{"formula": "amorphous In-Ga-O with In:Ga = 1:5", "case": "Ga atom (bonded to 5 O; 2.61 Å from the defect) at interstitial H (charge -1; as a hydroxyl; nearest metals Ga at 2.6 Å, Ga at 2.7 Å, Ga at 2.8 Å, Ga at 2.9 Å and Ga at 3.0 Å)", "xc": "LAK on r2SCAN geometries", "remark": "such values missed their lab check; a learned potential made the glass; metals trap two of the electrons, and in HSE06 such forms are almost never as stable as charge +1; includes a lasting rearrangement of the glass", "quadrupole coupling C_Q of ⁷¹Ga [MHz]": 12.2}
{"formula": "amorphous phase of In-Ga-Zn-O with 1:4:1 cation stoichiometry", "case": "Ga atom (bonded to 4 O; 3.53 Å from the defect) at an O vacancy (charge 0; the missing O was bonded to 2 Ga and 1 Zn; nearest metals Ga at 1.5 Å, Ga at 1.6 Å, Zn at 2.7 Å, Ga at 3.0 Å and Ga at 3.5 Å)", "xc": "HSE06 on r2SCAN geometries", "remark": "such values missed their lab check; a learned potential made the glass", "quadrupole coupling C_Q of ⁷¹Ga [MHz]": 18.0}